First-principles data

Formula; System; Functional; Remark; E(product) − E(empty glass) − E(free molecule) [eV]
amorphous-phase Hf₂Si₂O₅N₂; reaction Hf-N + H2 → Hf-H + H-N of one molecule with one Hf-N bond, one 2.01 Å bond chosen for a low-energy saddle point, first shell 3 O + 2 N around the attacked Hf and 4 Hf around the leaving N, whose remaining bonds make angles of 96°, 103° and 151° with that bond; r2SCAN on r2SCAN+rVV10 geometries; "the same calculation in r2SCAN+rVV10 missed its lab check on reaction energies; a learned potential made the glass; other bonds change too; the search is unsure in glasses with a metal; the attacked bond doesn't fully break"; -0.16